Ba2Pd4GaSn [#164] | r²SCAN | unscreened Drude plasma energy: 4.94 eV | lowest of the three principal unscreened plasma energies: 0.94 eV | position of the lowest plasmon resonance: 9.49 eV | −Re(ε)/Im(ε) at a wavelength of 633 nm: 0.23 | opaque-surface solar absorptance α_sol: 40 % | visible transmittance T_vis at a film thickness of 10 nm: 46 %
C14H20O6 [#2] | r2SCAN+rVV10 | band-gap shift per unit pressure: -105 meV/GPa | theoretical bandgap volume deformation potential α_V: 1.19 eV | theoretical rate of change of the minimum vertical gap with the natural logarithm of volume: 1.21 eV | K: 11.3 GPa
CsRbNaBi [#164] | r2SCAN+rVV10 shifted to the HSE06 gap | static refractive index n(0): 2.80 | high-frequency dielectric constant ε_∞: 7.82 | refractive index n (λ = 589 nm): 3.15 | static electronic birefringence: 0.168 | birefringence at 589 nm: 0.328 | lowest photon energy with direct absorption coefficient α_dir ≥ 1 μm⁻¹: 0.78 eV
KBaCrCl6 [#163] | HSE | theoretical minimum direct band gap: 4.17 eV